With HSE06, we obtain for BaSnN [P42/mmc] a calculated VBM–CBM gap of 0.00 eV.
Calculations on WRu2Ni [I4/mmm] with HISS yield a lowest zone-centre optic mode frequency (negative when imaginary) of 157.8 1/cm.
Calculations on Pb2Bi2STe4 [R3m] with LDA yield a formation energy from the elements of -0.26 eV/atom.
Calculations on RbNa2AgS2 [Pnnm] with HSE06 (remark: doubtful) yield a hole effective mass (harmonic mean over directions) of 2.628 m_e.
Calculations on YNbGa [P4/nmm] with PBEsol yield a lowest zone-centre optic mode frequency (negative when imaginary) of 92.12 1/cm, a ρph(300 K) in the ab plane of 25.37 μΩ-cm, a phonon-limited resistivity along the c axis at room temperature of 82.35 μΩ-cm, an electron-phonon coupling constant λ of 0.348 and a conduction-electron mean free path at room temperature of 5.593 nm.
With LDA, we obtain for KNaCdSe2 [I-4m2] a single-crystal elastic constant C13 of 17.15 GPa, a single-crystal elastic constant C33 of 56.47 GPa, a single-crystal elastic constant C44 of 3.44 GPa and a Poisson's ratio (Voigt–Reuss–Hill average) of 0.355.
With LAK, we obtain for Cs2TeO4 [I4/mmm] a hole effective mass (harmonic mean over directions) of 1.710 m_e.
Calculations on HP3-SiS2 (-0.8% (100) biaxial strain) with HSE06 yield a calculated VBM–CBM gap of 4.17 eV.